- AlAsGa2P2 [P3m1, no. 156], (11-20) surface plane, 4.0 Å thick: PBEsol+D3 electron affinity 3.6 eV
- BAlN2 [Pmn21], (010) surface, 10.1 Å film: DFT (PBEsol) electron affinity 4.6 eV
- AlGaO3 [R3c, no. 161], (11-20) surface plane, 7.4 Å thick: HSE06@PBE electron affinity 4.6 eV
- MnS2Zn [P3m1, no. 156], (11-20) surface plane, 7.7 Å thick: r2SCAN meta-GGA (remark: not the ground state) electron affinity 3.8 eV
- ordered W0.5Mo0.5Se2 [Pmma, no. 51], ultrathin sheet, 2 ML: DFT-LDA electron affinity 4.2 eV
- tetragonal scheelite BVO, (001) surface plane, 5.9 Å thick: DFT (PBE) electron affinity 4.7 eV
- Sr2Ca2SiGe [Pmn21], (100) surface, 9.8 Å film: MS2 electron affinity 2.5 eV
- Cu3InO2 [R-3m, no. 166], (0001) surface plane, 6.5 Å thick: DFT-LDA electron affinity 4.1 eV
- OPYZn [R-3m, no. 166], (11-20) surface plane, 7.7 Å thick: DFT (PBEsol) electron affinity 2.8 eV
- ordered HgSe0.8Te0.2 [I-4m2, no. 119], (100) surface plane, 8.8 Å thick: DFT (PBEsol) electron affinity 4.7 eV
- zinc blende mercuric selenide [F-43m, no. 216], (110) surface plane, 6.6 Å thick: HSE06 hybrid DFT electron affinity 4.5 eV
- Ba2H6Pt [Cmce, no. 64], (110) surface plane, 5.4 Å thick: HSE06 hybrid DFT electron affinity 1.4 eV
- CuPt-ordered InGaP2 [R3m], (11-20) surface, 6.0 Å film: HSE06@PBE electron affinity 4.6 eV
- SnPtS4 [Imma], (110) surface, 5.1 Å film: DFT (PBEsol) electron affinity 5.3 eV
- BiSb (bismuth antimonide) [R3m, no. 160], (11-20) surface plane, 13.3 Å thick: HSEsol electron affinity 4.3 eV
- B2O3 (boron trioxide) [R-3c, no. 167], ultrathin sheet, 3 ML: rev-vdW-DF2 electron affinity 2.6 eV